| crystal | space group | case | method | atomic volume [Å³ per atom] |
|---|---|---|---|---|
| AlBN2 | P-4m2 | -3% axial strain in the [100] direction | rVV10 | 8.1 |
| Ti2SnS6 | P-3m1 | - | r2SCAN+rVV10 | 20.6 |
| NaBiTi2O6 | R3 | - | DFT-HSE06 | 11.7 |
| AgSbSn | Pmc21 | - | DFT-r2SCAN | 24.7 |
| Cs4Cd2SnSi | Amm2 | - | PET-OMat-S (machine-learned potential) | 45.4 |
| InCdGaF6 | P312 | +1.2% biaxial strain in the (0001) plane | PET-MAD-S 1.6 (machine-learned potential) | 17.2 |
| Pb3SnTe4 | P4/mmm | - | mBEEF | 33.7 |
| Mg3Sc2Fe | P4/mmm | - | DFT (LDA) | 19.1 |